Calculated properties

hexagonal Hf(10-11) on trigonal Si3N4(10-10)
functional: r2SCAN+rVV10
remark: this method failed a lab check: work of separation
separation work: 4.18 J m-2